Calculated properties

Formula & Symmetry & System & Method & Remark & Formation energy [eV] \\
\hline
NiCo$_{3}$Si$_{8}$ & Pm$\bar{3}$m & neutral Co vacancy (V$_{Co}$), 24-atom cell, from the pure elements & MACE-MPA-0 (machine-learned potential) & - & 3.0 \\
ZnHg$_{2}$Te$_{3}$ & C2 & neutral O interstitial defect (O$_{i}$), 24-atom cell, from the pure elements & PBE+D4 & doubtful: it includes the strain energy of another functional's geometry & -1.2 \\
Ga$_{4}$As$_{3}$Sb & R3m & neutral As vacancy (V$_{As}$) (site 1 of 3), 32-atom cell, from the pure elements & MACE-MPA-0 (machine-learned potential) & - & 1.9 \\
Pt$_{3}$Ti$_{2}$Se$_{10}$ & P$\bar{3}$m1 & neutral Se vacancy (V$_{Se}$) (site 1 of 5), 45-atom cell, from the pure elements & PET-MAD-S 1.6 (machine-learned potential) & doubtful: it includes the strain energy of another functional's geometry & 2.0 \\
chromium(III) oxychloride & - & neutral O vacancy (V$_{O}$) in a sheet, 24-atom cell, from the pure elements & DFT (LDA) & - & 5.3 \\
hexagonal zinc telluride & P6$_{3}$mc & neutral O interstitial defect (O$_{i}$), 36-atom cell, Te-rich & MACE-MPA-0 (machine-learned potential) & - & -0.4 \\
Al$_{5}$GaN$_{6}$ & Cm & neutral O interstitial defect (O$_{i}$), 36-atom cell, from the pure elements & DFT (LDA) & doubtful: it includes the strain energy of another functional's geometry & 0.5 \\
calcite-type indium borate & R$\bar{3}$c & neutral H interstitial defect (H$_{i}$), 40-atom cell, from the pure elements & MACE-MPA-0 (machine-learned potential) & - & 0.3 \\
Mo$_{2}$S$_{3}$Se & P3m1 & neutral S vacancy (V$_{S}$) (site 2 of 3), 24-atom cell, from the pure elements & PET-OMat-S (machine-learned potential) & doubtful: it includes the strain energy of another functional's geometry & 2.8 \\
MgHgSe2 & P3m1 & neutral Se vacancy (next to 3 Hg and 1 Mg), 36-atom cell, from the pure elements & DFT (LDA) & - & 1.7 \\
body-centered cubic lithium & - & neutral Li interstitial (Li$_{i}$), 32-atom cell, from the pure elements & DFT (PBE) & - & 0.6 \\
monoclinic HfO2 & P21/c & neutral O interstitial, 24-atom cell, O-rich & DFT (PBEsol) & - & 1.5 \\
low cristobalite (silica) & - & neutral Cu interstitial defect (Cu$_{i}$), 24-atom cell, O-rich & PBEsol+D3(BJ) & doubtful: it includes the strain energy of another functional's geometry & 4.3 \\
In2GaAlN4 & P3m1 & neutral In_Ga, 32-site supercell, all Δμ = 0 relative to the elemental phases & PET-OMat-S (machine-learned potential) & - & 1.1 \\
pyrochlore Mn$_{2}$In$_{2}$O$_{7}$ & - & neutral Mn vacancy (V$_{Mn}$), 44-atom cell, from the pure elements & DFT (PBE) & - & 9.7 \\
In2GaAlO6 & P-6m2 & neutral v_O (next to 3 Al), 30-site supercell, all Δμ = 0 relative to the elemental phases & SevenNet-l3i5 (machine-learned potential) & - & 6.3 \\